First-principles data

Q: What does optB86b-vdW give for a nanosheet of InSbSe₃ (remark: doubtful)?
A: The IP is 5.98 eV.

Task: estimate the GGA-PBEsol result for AuPtAl₄ (space group #66).
Answer: cell volume per atom 16.6 Å3/atom

Task: estimate the GGA-PBEsol result for Mo₆NiS₈ (space group #148) (at 8 GPa).
Answer: ΔV/V_0 -7.108 %

Q: What does DFT-LDA give for Ba2ZrTiO6 (space group P4/mmm) (at 4 GPa)?
A: The ΔV/V_0 is -2.076 %.